{"compound": "V3Se2", "space_group": "I4/mmm", "method": "r2SCAN+rVV10", "remark": "the magnetic order is undecided", "net magnetization [μ_B/atom]": 0.0}